Computed values

Ag2ZnMnO4 (space group P2/m); r2SCAN+SOC; MCA constant: 0.049 MJ/m³; magnetic anisotropy energy (MAE): 0.029 meV per magnetic atom
Cs2Te3 (space group Cmc21); r2SCAN+rVV10 shifted to the HSE06 gap; α at 589 nm (direct transitions only): 21 per μm
SrHfTaIr2 (space group I-4m2, No. 119); DFT-r2SCAN; magnitude of e²qQ/h at the Hf site: 2439 MHz; highest nuclear quadrupole resonance frequency of hafnium: 523 MHz
CoNiAl2 (space group P4/mmm); DFT-r2SCAN; spin-wave stiffness: 1160 meV Å²; exchange stiffness constant: 7.5 pJ/m
Y3AuC (space group Pnma); DFT-r2SCAN; electric field gradient (EFG) V_zz at gold nuclei: -33.4 ×10²¹ V/m²; Au-site field-gradient asymmetry parameter: 0.14; magnitude of e²qQ/h at the Au site: 442 MHz; highest nuclear quadrupole resonance frequency of gold: 222 MHz
Sm3AlC (space group Pm-3m, No. 221), holes in the valence band; DFT-HSE06; Seebeck coefficient α for a doping density of 1e+18/cm³ at 300 K: 4 μV/K; Seebeck coefficient α for a doping density of 1e+19/cm³ at 300 K: 7 μV/K; Seebeck coefficient α for a doping density of 1e+20/cm³ at 300 K: 35 μV/K; Seebeck coefficient α for a doping density of 1e+21/cm³ at 300 K: 71 μV/K
Sc3Ir2Cu (space group P4/mmm, No. 123), 193Ir Mössbauer spectroscopy; DFT-r2SCAN; Ir quadrupole splitting: 0.83 mm/s; electric field gradient (EFG) V_zz at iridium nuclei: 5.39 ×10²¹ V/m²; Ir-site field-gradient asymmetry parameter: 0.00
Tl2AuCl4 (space group P4/mmm, No. 123); r2SCAN+rVV10; electric field gradient (EFG) V_zz at gold nuclei: 22.2 ×10²¹ V/m²; Au-site field-gradient asymmetry parameter: 0.00; magnitude of e²qQ/h at the Au site: 294 MHz; highest nuclear quadrupole resonance frequency of gold: 147 MHz
rhombohedral LaAlO3 (space group R-3c, No. 167), substitutional N impurity at the O site (N_O); DFT-HSE06; metastable transition level ε(3+/2+) measured from the VBM: 1.35 eV; metastable transition level ε(3+/2+) measured down from the CBM: 4.12 eV; metastable transition level ε(2+/+) measured from the VBM: 1.39 eV; metastable transition level ε(2+/+) measured down from the CBM: 4.08 eV; metastable transition level ε(+/0) measured from the VBM: 1.26 eV; metastable transition level ε(+/0) measured down from the CBM: 4.21 eV
Co2Al9(101) [P21/c]/W2C(101) [Pbcn] stack; r2SCAN+rVV10 (remark: the work of separation and contact potential missed their lab checks); contact potential difference Φ(Co2Al9) − Φ(W2C): -0.07 eV
V3Co2Pt3 (space group Pmmm, No. 47); DFT-r2SCAN; Co-site field-gradient asymmetry parameter: 0.08
NbVNi14 (space group P4/mmm, No. 123); DFT-r2SCAN; magnitude of e²qQ/h at the V site: 0.201 MHz; highest nuclear quadrupole resonance frequency of vanadium: 0.040 MHz